DFT results

Crystal & Case & Functional & Remark & Result \\
\hline
acetic acid adsorbed on AlN(0001), with NH2 on three in four of the top Al atoms and NH3 on the rest & coverage 1.00 per nm², reacted: split into C2H3O2 (unbound) and H (on N), 1 O-H bond opened & r2SCAN+rVV10 & not checked against measurements; the slab has an unscreened polarization field; other products may be lower & E$_{ads}$ for reactive adsorption from the gas phase (negative if exothermic) -0.89 eV \\
a free-standing (101) film of 8 cation layers cut from polar orthorhombic (Pca21) ZrO2 & polar axis c, with 1 × (OH⁻ added on the positive face and H⁺ added on the negative face) per 37 Å² cell & HSE06 on r2SCAN+rVV10 geometries & not checked against measurements; sensitive to the arrangement of H & vacuum level (VL) offset of the +P face with respect to the −P face 0.12 eV; ionisation potential shift relative to the clean slab (measured from the bulk valence band maximum, averaged over the two faces) -0.61 eV \\